Calculated properties

At the r2SCAN meta-GGA level, the (100) surface of Mg8ZnGa2 (space group C2/m) (top layer Mg, then Ga, Mg and Mg) shows an outer atoms move out from slab middle (Mg) of -0.25 Å.
According to r2SCAN+U, the (001) surface of SrCo2(AsO4)2 (space group P-1) (ending in Sr over 2 O) has an outer atoms move out from slab middle (Sr) of -0.32 Å.
According to r2SCAN meta-GGA, the (110) surface of Bi4O7 (space group P-1) (top layer Bi, then O) has an outer atoms move out from slab middle (Bi) of -0.13 Å.
According to r2SCAN+rVV10, the (100) surface of Bi2Se3 (space group C2/m) (top layer Se, then Bi and Se) has an outer atoms move out from slab middle (Se) of -0.16 Å.
According to r2SCAN meta-GGA, the (0001) surface of Mn5Ge3 (space group P63/mcm) (ending in half a plane of Mn over Mn3Ge3) has an outer atoms move out from slab middle (Mn) of 0.20 Å.
According to r2SCAN meta-GGA, the (11-1) surface of SnRuS (space group P21/c) (ending in S over Sn) has an outer atoms move out from slab middle (S) of 0.00 Å.
According to r2SCAN+rVV10, the (110) surface of Ga2SnTe (space group I-42d) (top layer a half-occupied layer of Ga2SnTe, then Ga2SnTe and Ga2SnTe) has an outer atoms move out from slab middle (Sn) of -0.22 Å and an outer atoms move out from slab middle (Te) of 0.04 Å.
At the r2SCAN+U+rVV10 level, the (10-10) surface of Cs3W2Cl9 (space group P63/mmc) (top layer a half-occupied layer of CsCl, then 2 Cl, CsW, Cl, 2 Cl, Cl, CsW, 2 Cl, CsCl and 2 Cl) shows an outer atoms move out from slab middle (Cl) of -0.01 Å and an outer atoms move out from slab middle (Cs) of -0.11 Å.
According to r2SCAN meta-GGA, the (100) surface of Ti2Si (space group I4/mcm) (top layer a half-occupied layer of Si, then Ti) has an outer atoms move out from slab middle (Si) of -0.07 Å.
According to r2SCAN+rVV10, the (001) surface of Cd3BeTe4 (space group I-42m) (top layer a half-occupied layer of Cd, then 2 Te) has an outer atoms move out from slab middle (Cd) of -1.37 Å.
At the r2SCAN meta-GGA level, the (011) surface of AgInSbS4 (space group Imma) (top layer a half-occupied layer of In, then Ag) shows an outer atoms move out from slab middle (In) of 0.30 Å.
According to r2SCAN+rVV10, the (100) surface of BaGaAlTe4 (space group P4/nbm) (top layer 2 Te, then BaGaAl) has an outer atoms move out from slab middle (Te) of 0.05 Å.
According to r2SCAN+rVV10, the (10-12) surface of CaAl2Si2-type BaCd2As2 (top layer a half-occupied layer of Ba, then Cd) has an outer atoms move out from slab middle (Ba) of -0.09 Å.
According to r2SCAN meta-GGA, the (0001) surface of ordered Zr2CTe0.5Se0.5 (space group P-6m2) (top layer a half-occupied layer of Te, then Zr) has an outer atoms move out from slab middle (Te) of 0.03 Å.
At the r2SCAN+U level, the (010) surface of Ce2NCl3 (space group Ibam) (top layer Cl, then Ce) shows an outer atoms move out from slab middle (Cl) of 0.09 Å.
At the r2SCAN meta-GGA level, the (111) surface of PuIn3 (space group Pm-3m) (top layer PuIn3, then PuIn3) shows an outer atoms move out from slab middle (In) of 0.04 Å and an outer atoms move out from slab middle (Pu) of 0.02 Å.
At the r2SCAN meta-GGA level, the (100) surface of φ-AgIn2 (space group I4/mcm) (top layer In, then Ag) shows an outer atoms move out from slab middle (In) of -0.09 Å.
At the r2SCAN+rVV10 level, the (001) surface of SrGe2F6 (space group C2/m) (top layer Ge, then F) shows an outer atoms move out from slab middle (Ge) of 0.22 Å.
At the r2SCAN+U+rVV10 level, the (10-10) surface of CsMnI3 (space group P63/mmc) (top layer CsI, then 2 I) shows an outer atoms move out from slab middle (I) of 0.02 Å and an outer atoms move out from slab middle (Cs) of -0.39 Å.
According to r2SCAN meta-GGA, the (10-11) surface of Ba9Sn3N2 (space group P-3m1) (top layer a half-occupied layer of Ba6N2, then Ba) has an outer atoms move out from slab middle (N) of -0.30 Å.
At the r2SCAN meta-GGA level, the (100) surface of cubic Laves phase YbRh2 (top layer a half-occupied layer of Rh, then Yb) shows an outer atoms move out from slab middle (Rh) of -0.17 Å.
At the r2SCAN meta-GGA level, the (010) surface of EuCuIn4 (space group Cmcm) (top layer a half-occupied layer of In, then In) shows an outer atoms move out from slab middle (In) of -0.15 Å.
According to r2SCAN+U, the (01-12) surface of CaMn(CO3)2 (space group R-3) (ending in half a plane of O over half a plane of C2O2, half a plane of O and CaMn) has an outer atoms move out from slab middle (O) of -1.76 Å.
At the r2SCAN meta-GGA level, the (0001) surface of Sc2C (space group P-3m1) (ending in Sc over C) shows an outer atoms move out from slab middle (Sc) of -0.14 Å.